HSE06 hybrid DFT run on CuNaO4Sc2 (No. 166), SL with (m, n) = (2, 2) finished: volume = 13.5 A^3/atom
r2SCAN meta-GGA run on chalcopyrite N2SiZn, +1% (110) biaxial strain finished: lowest optical phonon frequency at Γ (imaginary shown as negative) = 180.9 cm⁻¹
r2SCAN+D3(BJ) run on AlOPSe3 (No. 1) finished: lowest optical phonon frequency at Γ (imaginary shown as negative) = 58.65 cm⁻¹, average high-frequency dielectric constant = 4.928, directionally averaged long-wavelength refractive index = 2.220
r2SCAN-L run on AsMo (No. 194) finished: volume = 16.4 A^3/atom
GGA-PBEsol run on C8Ge3Sn (No. 156) finished: average DOS within approximately ±0.4 eV of the Fermi level = 0.091 states/eV per atom
Stillinger-Weber (force field) run on Cd7S2Se3Te2 (No. 160) finished: G_VRH = 27.99 GPa, Young's modulus (Voigt–Reuss–Hill average) = 70.88 GPa, C11 = 87.47 GPa, C12 = 31.34 GPa, C13 = 30.02 GPa, C33 = 97.42 GPa
GGA-PBEsol run on Nb2CuCS2 (P3m1), at 10 GPa finished: average DOS within approximately ±0.2 eV of the Fermi level = 0.276 states/eV per atom
AM05 run on Al3As3BSb (No. 156) finished: volume = 22.1 A^3/atom